Compound	Symmetry	Theory	Result
Ba3Co4Ge4	I-43m	r2SCAN meta-GGA	interband ε2 (0.5 eV) 41; interband ε2 (0.75 eV) 41; interband ε2 (1 eV) 32; interband ε2 (1.25 eV) 30; interband ε2 (1.5 eV) 24; interband ε2 (2 eV) 16
NdPtSn	P-62m	r2SCAN meta-GGA	shear modulus 53.2 GPa; Young's modulus 137 GPa; Poisson ratio 0.29; density 11 g/cm³; hydrostatic bulk modulus 110 GPa; universal anisotropy index 0.13
AuRu2Nb	P4/mmm	r2SCAN meta-GGA	resistivity times mean free path along worst axis 13.2 ×10⁻¹⁶ Ω m²
KSbI4	C2/m	r2SCAN+rVV10	formation energy -0.77 eV per atom
KPbGaF6	P312	r2SCAN meta-GGA	electron density of states mass 1.2 m_e; effective density of conduction states at 300 K 3.4e+19 per cm³; distance to the next conduction band 2.38 eV; hole mass 7.3 m_e; hole density of states mass 11 m_e; effective density of valence states at 300 K 9.7e+20 per cm³
CuIrF6	P-1	HSE06 hybrid DFT	sizes of the largest moments within atomic spheres (Cu) 0.84 μB; sizes of the largest moments within atomic spheres (Ir) 0.54 μB
VPd2Te4	C2/m	r2SCAN meta-GGA	volume 23.7 Å³ per atom
Zn10MgLa	Pmmm	r2SCAN meta-GGA	elastic constant (C44) 23.3 GPa; elastic constant (C55) 37.0 GPa; elastic constant (C66) 55.7 GPa
CdSr2As2	Cmc2_1	r2SCAN+rVV10	gap slope with pressure 66.2 meV/GPa; theoretical gap slope with log volume -2.89 eV; theoretical least direct gap slope with log volume -2.89 eV; hydrostatic bulk modulus 43.7 GPa
Hg4Te3S	R3m	r2SCAN+rVV10	interband ε2 (3 eV) 7.6; interband ε2 (5 eV) 8.4
CrCa2F6	P4_2/mnm	r2SCAN+U	electron effective mass 4.40 electron masses
EuO2	C2/m	r2SCAN meta-GGA	volume 13.7 Å³ per atom
C9H12OS5	P-1	r2SCAN+rVV10	gap slope with pressure -164 meV/GPa; theoretical gap slope with log volume 1.93 eV; theoretical least direct gap slope with log volume 1.41 eV; hydrostatic bulk modulus 11.8 GPa
K2CaThTe4	P2/m	r2SCAN+rVV10	distance to the next valence band 0.01 eV
Rb2WF7	Pmn21	HSE06 hybrid DFT	sizes of the largest moments within atomic spheres (W) 0.47 μB
VMnNaCl6	P-31c	r2SCAN+U	electron mass (in the ab plane) 3.5 m_e; electron mass (along c) 9.5 m_e
BaAlNpO6	P312	r2SCAN shifted to the HSE06 gap with spin–orbit coupling	refractive index at 589 nm (across c) 2.14; refractive index at 589 nm (along c) 1.99
NpAgI6	C2/m	r2SCAN+rVV10	sizes of spin moments (with spin-orbit coupling, Ag) 0.14 μB; sizes of spin moments (with spin-orbit coupling, Np) 2.95 μB
Ag3In2P3O12	C2/c	r2SCAN meta-GGA	nearest neighbours (P–O) 1.51 Å; nearest neighbours (In–O) 2.11 Å; nearest neighbours (Ag–O) 2.40 Å
Ga2Ni	Fm-3m	r2SCAN meta-GGA	reflectance (450 nm) 47 %; reflectance (550 nm) 47 %; reflectance (633 nm) 58 %; reflectance (650 nm) 61 %
HgSnGeO5	C2/c	r2SCAN meta-GGA	mean Bader charge (Hg) 1.15 e; mean Bader charge (Sn) 2.65 e; mean Bader charge (Ge) 2.47 e; mean Bader charge (O) -1.25 e
RhLiK2Cl6	P-3m1	r2SCAN+rVV10	electron density of states mass 4.1 m_e; effective density of conduction states at 300 K 2.1e+20 per cm³; distance to the next conduction band 0.40 eV; hole mass 3.6 m_e; hole density of states mass 7.0 m_e; effective density of valence states at 300 K 4.6e+20 per cm³
BaH2S8	P-1	r2SCAN+rVV10	volume 22.9 Å³ per atom
Ga2Y	P6/mmm	r2SCAN meta-GGA	interband ε2 (3 eV) 14; interband ε2 (5 eV) 9.8